Calculated properties

| Crystal | Case | Theory | Remark | Result |
|---|---|---|---|---|
| AlN(0001) surface terminated by NH₂ on three quarters of the top Al and by NH₃ on the remaining quarter | reaction N-H* + Hf(OiPr)4 → N-Hf(OiPr)3* + iPrOH (Hf(OiPr)4 = tetraisopropoxohafnium), 1.00 nm² cell, gas at 10 Pa | transition-state theory on HSE06-D3(BJ)//r²SCAN+rVV10 | r2SCAN+rVV10 missed its lab check on sticking probabilities; a lower path may exist; crowded by its periodic images; the polar slab has an unscreened field | Arrhenius activation energy referenced to the adsorbed state at 250 °C 0.91 eV; decadic logarithm of the rate coefficient in s⁻¹ for reaction out of the adsorbed state at 250 °C 2.5; decadic logarithm of the reverse reaction rate constant, k in s⁻¹, at 250 °C -0.2; decadic logarithm of the reaction probability per incident molecule at 250 °C -5.5 |
| amorphous Si3N4 with 4.3 NH2 and 4.3 NH per nm² | reaction N-H* + Ru(EtCp)2 → N-Ru(EtCp)* + EtCpH (Ru(EtCp)2 = bis(ethylcyclopentadienyl)ruthenium) at a full inhibitor layer of dichlorodimethylsilane (bound by SiMe2Cl2 + H* → SiC2H6Cl* + HCl; 2.6 per nm²), 1.16 nm² cell, gas at 10 Pa | transition-state theory on ωB97M-V//r²SCAN+rVV10 | not checked against measurements; a higher saddle may lie on the way; an unconfirmed saddle; its edge-sharing tetrahedra may be unusually reactive; one patch of a glass that a learned potential made; the slab has a lower form; with estimated vibrations | Arrhenius activation energy referenced to the adsorbed state at 250 °C 4.43 eV; decadic logarithm of the rate coefficient in s⁻¹ for reaction out of the adsorbed state at 250 °C -29.8; decadic logarithm of the reverse reaction rate constant, k in s⁻¹, at 250 °C 9.8; decadic logarithm of the reaction probability per incident molecule at 250 °C -39.9 |
| clean TiN (100) facet | reaction [C6H6N]* + Ru(C6H6)(chd) → [C6H6N]Ru(C6H6)* + chd (Ru(C6H6)(chd) = (benzene)(1,3-cyclohexadiene)ruthenium) at a full inhibitor layer of aniline (bound by aniline → C6H6N* + ½ H2; 4.5 per nm²), less one molecule per cell,, 1.78 nm² cell, gas at 10 Pa | transition-state theory on r²SCAN+rVV10 | not checked against measurements; an unconfirmed saddle; its electronic state is in doubt; with estimated vibrations | Arrhenius activation energy referenced to the adsorbed state at 250 °C 2.37 eV; log₁₀ of the Arrhenius prefactor for the surface reaction starting from the adsorbed state, in s⁻¹, at 250 °C 13.0; decadic logarithm of the rate coefficient in s⁻¹ for reaction out of the adsorbed state at 250 °C -9.8; decadic logarithm of the reaction probability per incident molecule at 250 °C -22.3 |
| clean (110) facet of W | reaction HfCp2Me2 → Hf(C5H5)2Me* + Me* (HfCp2Me2 = bis(cyclopentadienyl)dimethylhafnium), 1.13 nm² cell, gas at 10 Pa | transition-state theory on optB88-vdW//r²SCAN+rVV10 | r2SCAN+rVV10 missed its lab check on sticking probabilities; the adsorbed molecule has a nearly broken bond | Arrhenius activation energy referenced to the adsorbed state at 250 °C 1.76 eV; decadic logarithm of the rate coefficient in s⁻¹ for reaction out of the adsorbed state at 250 °C -3.6; base-10 logarithm of the per-site forward rate in s⁻¹ at 250 °C, assuming no reverse reaction -3.6 |
| a-SiO₂ with a surface OH coverage of 4.1 per nm² | reaction O-H* + HfCl4 → O-HfCl3* + HCl at a full inhibitor layer of butyl(dimethylamino)dimethylsilane (bound by SiMe2(nBu)(NMe2) + H* → SiC6H15* + C2H7N; 2.1 per nm²), less one molecule per cell,, 1.45 nm² cell, gas at 10 Pa | transition-state theory on r²SCAN+rVV10 | not checked against measurements; one patch of a glass that a learned potential made; the slab has a lower form; with estimated vibrations | Arrhenius activation energy referenced to the adsorbed state at 250 °C 0.57 eV; log₁₀ of the Arrhenius prefactor for the surface reaction starting from the adsorbed state, in s⁻¹, at 250 °C 13.1; decadic logarithm of the rate coefficient in s⁻¹ for reaction out of the adsorbed state at 250 °C 7.6; decadic logarithm of the reverse reaction rate constant, k in s⁻¹, at 250 °C 10.2; decadic logarithm of the reaction probability per incident molecule at 250 °C -1.2 |
| amorphous HfO₂ slab terminated by 6.7 F per nm² | reaction F* + BuSH → SBu* + HF (BuSH = butanethiol), 1.19 nm² cell, gas at 10 Pa | transition-state theory on ωB97M-V//r²SCAN+rVV10 | r2SCAN+rVV10 missed its lab check on sticking probabilities; includes a rearrangement of the surface; one patch of a glass that a learned potential made; the slab has a lower form | Arrhenius activation energy referenced to the adsorbed state at 250 °C 1.36 eV; decadic logarithm of the rate coefficient in s⁻¹ for reaction out of the adsorbed state at 250 °C -0.4 |
| clean (0001) facet of Ru | reaction Hf(NEtMe)4 → C12H31HfN4* + H* (by C-H scission; Hf(NEtMe)4 = tetrakis(ethylmethylamido)hafnium) at a full inhibitor layer of pyridine (bound by pyridine → pyridine*; 2.5 per nm²), less one molecule per cell,, 1.57 nm² cell, gas at 10 Pa | transition-state theory on optB88-vdW//r²SCAN+rVV10 | not checked against measurements; with estimated vibrations | Arrhenius activation energy referenced to the adsorbed state at 250 °C 0.72 eV; decadic logarithm of the rate coefficient in s⁻¹ for reaction out of the adsorbed state at 250 °C 2.8; decadic logarithm of the reverse reaction rate constant, k in s⁻¹, at 250 °C 8.6; decadic logarithm of the reaction probability per incident molecule at 250 °C -5.0 |
| a-Al₂O₃ with a surface OH coverage of 7.2 per nm² | reaction O-H* + MoO2Cl2 → O-MoO2Cl* + HCl at a full inhibitor layer of (diethylamino)trimethylsilane (bound by SiMe3(NEt2) + H* → SiC3H9* + C4H11N; 2.7 per nm²), 1.11 nm² cell, gas at 10 Pa | transition-state theory on HSE06-D3(BJ)//r²SCAN+rVV10 | not checked against measurements; one patch of a glass that a learned potential made; the slab has a lower form; with estimated vibrations | Arrhenius activation energy referenced to the adsorbed state at 400 °C 0.67 eV; decadic logarithm of the rate coefficient in s⁻¹ for reaction out of the adsorbed state at 400 °C 8.2; decadic logarithm of the reverse reaction rate constant, k in s⁻¹, at 400 °C 8.5; decadic logarithm of the reaction probability per incident molecule at 400 °C -5.2 |
| clean (110) facet of Mo | reaction MoCp2H2 → C10H11Mo* + H* (by C-H scission; MoCp2H2 = bis(cyclopentadienyl)dihydridomolybdenum) at a full inhibitor layer of butanethiol (bound by BuSH → C4H9S* + ½ H2; 5.9 per nm²), less one molecule per cell,, 1.54 nm² cell, gas at 10 Pa | transition-state theory on r²SCAN+rVV10 | not checked against measurements; from a constrained structure, not a true saddle; the inhibitors move aside, over an unknown barrier; the top may be a constrained point on the way into the layer; with estimated vibrations | Arrhenius activation energy referenced to the adsorbed state at 250 °C 1.14 eV; log₁₀ of the Arrhenius prefactor for the surface reaction starting from the adsorbed state, in s⁻¹, at 250 °C 12.1; decadic logarithm of the rate coefficient in s⁻¹ for reaction out of the adsorbed state at 250 °C 1.1; decadic logarithm of the reverse reaction rate constant, k in s⁻¹, at 250 °C 6.6; decadic logarithm of the reaction probability per incident molecule at 250 °C -12.3 |
| clean (111) facet of Cu | reaction Ru(EtCp)2 → C14H17Ru* + H* (by C-H scission; Ru(EtCp)2 = bis(ethylcyclopentadienyl)ruthenium) at a full inhibitor layer of methanethiol (bound by MeSH → CH3S* + ½ H2; 6.1 per nm²), less one molecule per cell,, 1.48 nm² cell, gas at 10 Pa | transition-state theory on optB88-vdW//r²SCAN+rVV10 | not checked against measurements; an unconfirmed saddle; the inhibitors move aside, over an unknown barrier; with estimated vibrations | Arrhenius activation energy referenced to the adsorbed state at 250 °C 1.90 eV; decadic logarithm of the rate coefficient in s⁻¹ for reaction out of the adsorbed state at 250 °C -4.4; decadic logarithm of the reverse reaction rate constant, k in s⁻¹, at 250 °C 6.7; decadic logarithm of the reaction probability per incident molecule at 250 °C -14.2 |